Crystal; Space group; Functional; ε1 at 633 nm; Optical dielectric constant (imaginary part, 633 nm)
In5Ru4La9; #139; DFT-r2SCAN; 6.1; 20
Sc3Rh2In4; P-6; DFT-r2SCAN; 4.5; 21
PdAgO2; #47; DFT-r2SCAN; 1.3; 5.5
ZrYSb; #129; r2SCAN+rVV10; 3.9; 11
In6LaSr; #25; DFT-r2SCAN; -6.6; 24
SnInNi4Ba2; #164; DFT-r2SCAN; 0.68; 13
AuIrLa4; #11; DFT-r2SCAN; -9.6; 14
PdFeTi6; #12; DFT-r2SCAN; -0.38; 28
AlGa2AgSc4; #166; DFT-r2SCAN; 0.64; 23
zirconium nitride (ZrN); #194; DFT-r2SCAN; 3.9; 5.0
Y2Pt3ZnAl4; P-4m2; DFT-r2SCAN; -11; 12
Cu2ScY; #123; DFT-r2SCAN; -1.4; 7.7